Computed values

formula  functional  remark  result
CH3NHCHCH2(a) → CH3NHCCH2(a) + H(a) on the Ni(111) facet  harmonic transition-state theory on RPBE//rev-vdW-DF2  -  log10 of the forward rate constant in s⁻¹ at 200 °C 6.5; log10 of the forward rate constant in s⁻¹ at 300 °C 7.6; log10 of the forward rate constant in s⁻¹ at 400 °C 8.4; base-10 logarithm of the per-site reverse rate constant in s⁻¹ at 300 °C and unit coverages 7.9; log10 of the reactive sticking probability at 300 °C -8.4
elementary step NH* → H* + N* on the Si-terminated (011) facet of PtSi (indexed in the cell with b < a < c)  harmonic transition-state theory on RPBE//rev-vdW-DF2  the surface itself rearranges  log10 of the forward rate constant in s⁻¹ at 200 °C -6.7; log10 of the forward rate constant in s⁻¹ at 300 °C -3.3; log10 of the forward rate constant in s⁻¹ at 400 °C -0.9; base-10 logarithm of the per-site reverse rate constant in s⁻¹ at 300 °C and unit coverages 1.3
surface reaction MoF2* + H* → MoF* + HF* on the Si-terminated (112) surface of tetragonal MoSi2  harmonic transition-state theory on RPBE//rev-vdW-DF2  the surface itself rearranges  200 °C forward rate constant per site at unit coverages, log10(k/s⁻¹) 10.1; 300 °C forward rate constant per site at unit coverages, log10(k/s⁻¹) 10.7; 400 °C forward rate constant per site at unit coverages, log10(k/s⁻¹) 11.1; base-10 logarithm of the per-site reverse rate constant in s⁻¹ at 300 °C and unit coverages 4.7
the reaction CH3NH* → CH2NH* + H* on Mo(321)  harmonic transition-state theory on rev-vdW-DF2  this method missed its lab check on barriers  log10 of the forward rate constant in s⁻¹ at 200 °C 8.5; log10 of the forward rate constant in s⁻¹ at 300 °C 9.2; log10 of the forward rate constant in s⁻¹ at 400 °C 9.7; base-10 logarithm of the per-site reverse rate constant in s⁻¹ at 300 °C and unit coverages 6.4